First-principles data

1. Sr$_2$NiGe$_2$ in C2/m, no. 12, neutral V$_{\mathrm{Sr}}$ center (8-fold site), 30-atom simulation cell, with respect to the elemental phases: PET-OMat-S (machine-learned potential) formation enthalpy 2.15 eV
2. (100)-oriented La$_5$Se$_4$S surface in I4/mmm, no. 139, 8.5-Å-thick slab: r²SCAN+SOC (remark: doubtful) mean density of states in a window of roughly ±0.2 eV centred on E$_F$ 0.690 states/eV per atom
3. AgSbSe in Pnma, no. 62: PBEsol (remark: without LO-TO splitting) highest phonon wavenumber at q = 0 (without LO–TO splitting) 222 cm-1
4. (010)-oriented SrCaAg$_3$ surface in Cmcm, no. 63, 13.9-Å-thick slab: r2SCAN mean density of states in a window of roughly ±0.2 eV centred on E$_F$ 0.537 states/eV per atom